Computed values

compound; space group; case; method; remark; result; experiment
KSbO2; C2/c; (001) surface, 6.9 Å film; LAK; -; CBM depth below vacuum 2.30 eV; -
hexagonal BAs; P63/mmc, No. 194; nanosheet, 5-layer-thick film; LDA; doubtful; electron work function 5.19 eV; -
tetragonal Ag-Cu-In compound AgCuIn4; I422, No. 97; -; GGA-PBEsol; -; "a-axis length 6.773 Å; unit cell dimension c 5.347 Å"; -
orthorhombic indium lithium oxide InLiO; Cmmm, No. 65; V(O) (q = 0) defect, -0.8% biaxial epitaxial strain on (110) (ordered-phase indexing), 24-atom simulation cell; LDA; -; DOS within ~0.4 eV of EF 0.168 states/eV per atom; -
Sb2SeTe2; -; Sb(Se) (q = 0) defect in a sheet, supercell size: 35 atoms; GGA-PBEsol; doubtful; electron work function 5.18 eV; -
orthorhombic ordered Ge0.25Si0.75O2; Cmmm, No. 65; V(Si) (q = 0) defect (site 1 of 2), 24-atom supercell, referenced to the pure elements; GGA-PBEsol; doubtful: it includes the strain energy of another functional's geometry; E_f 14.04 eV; -
rocksalt TaC; -; O(i) (q = 0) defect, supercell size: 32 atoms, chemical potential limit: Ta-rich; MACE-MPA-0 (machine-learned potential); -; E_f 2.45 eV; -
rhombohedral yttrium scandium indium nitride YScIn2N4; R3m, No. 160; -; SCAN; doubtful: it includes the strain energy of another functional's geometry; formation energy from the elements -1.00 eV per atom; -
CuCo4AlSe8; F-43m; -; GGA-PBE; -; "calculated widest DOS gap near the Fermi level EF 0.309 eV; calculated E_LUMO − E_HOMO 0.309 eV"; -
monoclinic ordered MgGe0.5Sn0.5N2; Pc, No. 7; -; PBE0@PBE; -; calculated E_gap 3.63 eV; -
Zr3C2N; P6322; -; GGA-PBEsol; -; K0 241 GPa; -
triclinic ordered In0.5Ga0.25Al0.25P; P1, No. 1; Ge(Ga) defect, -2% biaxial strain in the (001) plane (indexed on the ordered cell), 1 in 4; LDA; -; "calculated widest DOS gap near the Fermi level EF 0.768 eV; calculated E_LUMO − E_HOMO 0.000 eV"; undoped In0.5Ga0.25Al0.25P (alloy, F-43m): band gap 2.25 eV (disordered alloy, at direct-indirect crossover composition)
monoclinic Ti5CN4; C2/m, No. 12; V(Ti) (q = 0) defect (next to 6 N), 30-atom supercell, referenced to the pure elements; LDA; doubtful: it includes the strain energy of another functional's geometry; E_f 4.58 eV; -
cubic lead germanide PbGe; F-43m, No. 216; Bi(Pb) defect, 6.25% Bi doping; r²SCAN; -; "a-axis length 6.359 Å; average nearest-neighbor distance at the 4-coordinate dopant site 2.796 Å; change in cell volume per atom 0.679 %"; -
cubic Zn-Pb compound ZnPb; Pm-3m, No. 221; -; GGA-PBE; -; a-axis length 3.660 Å; -
trigonal NbSSe; P-3m1, No. 164; nanosheet, 2-layer-thick film; PBE+D3(BJ); -; "average nearest-neighbor distance 2.505 Å; distance between the outermost atomic planes 9.251 Å; mean layer spacing 5.935 Å"; -
Cu; I4/mmm; neutral Cu interstitial, under -0.8% of biaxial strain in the (001) plane, 27-atom cell; LDA; doubtful; DOS within ~0.4 eV of EF 0.271 states/eV per atom; -
monoclinic iron titanium sulfide FeTi2S4; C2/m, No. 12; (001) surface, d_slab = 10.0 Å; GGA-PBEsol; doubtful; electron work function 5.01 eV; -
galena (PbS); Fm-3m, No. 225; (110) surface, d_slab = 12.5 Å; GGA-PBEsol; -; ionization energy 4.57 eV; PbS (Fm-3m): ionisation energy 5 eV (photoemission threshold)
monoclinic ordered Al0.5In0.5P; Cm, No. 8; -; GGA-PBE; -; volume per atom 23.4 Å3/atom; -
orthorhombic In2GaNAs2; Imm2, No. 44; (100) surface, d_slab = 3.9 Å; GGA-PBE; -; surface energy γ 0.27 J m⁻²; -
monoclinic MoSSe; Cm, No. 8; nanosheet, 1-layer-thick film; HSE06@PBE; -; ionization energy 5.71 eV; -
rhombohedral ordered Hf0.5Zr0.5C; R-3m, No. 166; B(C) defect, substituted fraction x = 1/32; r2SCAN+rVV10; doubtful; substitutional energy 1.50 eV; -
tetragonal nickel cadmium oxide Ni2CdO4; I41/a, No. 88; -; GGA-PBE; -; "DOS within ~0.4 eV of EF 0.249 states/eV per atom; electron spin polarization in an energy window around EF 77.31 %; highest spin moment of any atom 0.758 Bohr magnetons"; -